With r²SCAN+D3(BJ), we obtain for CuInSn2O6 (space group R3) (-4.5% uniaxial strain along [0001]) a near-Fermi-level density of states (DOS, window half-width ≈ 0.2 eV) of 0.763 states/eV per atom.

Calculations on CoCu2Al4 (space group C2/m) (+2% biaxial strain in the (001) plane) with HSE yield a near-Fermi-level density of states (DOS, window half-width ≈ 0.2 eV) of 0.328 states/eV per atom.

With TPSS, we obtain for ordered CdS0.25Se0.5Te0.25 (space group I-4m2) a near-Fermi-level density of states (DOS, window half-width ≈ 0.2 eV) of 0.266 states/eV per atom.

With DFT-LDA, we obtain for Hg2MgTe3 (space group I4/mmm) a near-Fermi-level density of states (DOS, window half-width ≈ 0.2 eV) of 0.399 states/eV per atom.

Calculations on La2Nb2C3 (space group C2/m) with r²SCAN yield a near-Fermi-level density of states (DOS, window half-width ≈ 0.2 eV) of 0.699 states/eV per atom.

With r²SCAN, we obtain for Hf5In2Sn (space group I4/mmm) a near-Fermi-level density of states (DOS, window half-width ≈ 0.2 eV) of 0.712 states/eV per atom.

Calculations on Fe4CoGa5 (space group P4/mmm) with LDA (VWN) yield a near-Fermi-level density of states (DOS, window half-width ≈ 0.2 eV) of 1.004 states/eV per atom, a DOS spin polarization near E_F of -64.92 % and a maximum site-projected spin moment of 0.706 μ_B.

Calculations on ordered Zr0.5Ti1.5Ge (space group Fmm2) (+1.6% uniaxial strain along [100]) with r²SCAN yield a near-Fermi-level density of states (DOS, window half-width ≈ 0.2 eV) of 0.545 states/eV per atom, a strain energy of 2.895 meV/atom and a uniaxial normal stress (compression negative) of 3.263 GPa.

Calculations on La2Fe2CoPtB4 (space group C222) (-0.75% uniaxial strain along [001]) with GGA-PBEsol yield a near-Fermi-level density of states (DOS, window half-width ≈ 0.2 eV) of 0.507 states/eV per atom, a strain energy of 0.756 meV/atom and a uniaxial normal stress (compression negative) of -2.292 GPa.

Calculations on TaNi3AlGa (space group P4mm) with GGA-PBEsol yield a near-Fermi-level density of states (DOS, window half-width ≈ 0.2 eV) of 0.691 states/eV per atom.

With DFT-LDA, we obtain for Y2WMoSi2C (space group Cm) (-2% uniaxial strain along [001]) a near-Fermi-level density of states (DOS, window half-width ≈ 0.2 eV) of 0.282 states/eV per atom.

Calculations on Ru7Pb3 (space group C2/m) with GGA-PBEsol yield a near-Fermi-level density of states (DOS, window half-width ≈ 0.2 eV) of 1.231 states/eV per atom.

With r²SCAN+rVV10, we obtain for CrRu2Rh6 (space group C2/m) (-1.2% biaxial strain in the (001) plane) a near-Fermi-level density of states (DOS, window half-width ≈ 0.2 eV) of 1.022 states/eV per atom, a strain energy of 7.663 meV/atom and an average in-plane stress (tensile positive) of -7.892 GPa.

Calculations on Fe2CoCuB4 (space group Imm2) (-2.4% uniaxial strain along [100], other dimensions held) with GGA-PBEsol yield a near-Fermi-level density of states (DOS, window half-width ≈ 0.2 eV) of 0.525 states/eV per atom, a DOS spin polarization near E_F of -37.89 %, a maximum site-projected spin moment of 0.814 μ_B, a strain energy of 6.050 meV/atom and a uniaxial normal stress (compression negative) of -10.16 GPa.

With r²SCAN, we obtain for Bi2AsSeCl (space group I-4m2) (at 0.5 GPa) (remark: doubtful: the average over energy may be far from the value at the Fermi level itself, and can even change the other way) a near-Fermi-level density of states (DOS, window half-width ≈ 0.2 eV) of 0.061 states/eV per atom.

Calculations on Ir3Co5 (space group Pmm2) with r²SCAN yield a near-Fermi-level density of states (DOS, window half-width ≈ 0.2 eV) of 0.972 states/eV per atom, a DOS spin polarization near E_F of -12.18 % and a maximum site-projected spin moment of 1.985 μ_B.